First-principles data

Sc2PdLi (No. 71) by GGA-PBEsol -> mean atomic volume 17.9 A^3/atom